Calculated properties

At the r²SCAN+rVV10 level, the reaction Si-H* + SiH4 → Si-SiH3* + H2 on Si(100)-(2×1), with one H on each dimer atom (1.18 nm² cell) shows a length of the new Si-Si bond in the product of 2.34 Å.